formula & space group & theory & bulk modulus B_0 [GPa] & lab value \\
\hline
Al2Co3Si & P-3m1 & r2SCAN & 208 & - \\
Be3Cu2Rh & P4/mmm & r2SCAN & 169 & - \\
Ca4BaTe5 & P63/mmc & r2SCAN+rVV10 & 39 & - \\
Rb2SnF4 & Pnma & r2SCAN & 19 & - \\
Ti3ScN4 & Cmmm & r2SCAN & 274 & - \\
Mo3N4 & Pm-3m & PBEsol & 347 & - \\
K4MgI6 & R-3c & r2SCAN+rVV10 & 15 & - \\
GaNaGeO4 & R3 & r2SCAN & 65 & - \\
Pt6IrNbB & P4/mcc & r2SCAN+rVV10 & 257 & - \\
carbon (C) & Fd-3m & r2SCAN & 451 & bulk modulus 443 GPa (diamond) \\
BaCu2O5As & P212121 & r2SCAN & 66 & - \\
Zr2Nb2C3 & C2/m & r2SCAN & 206 & - \\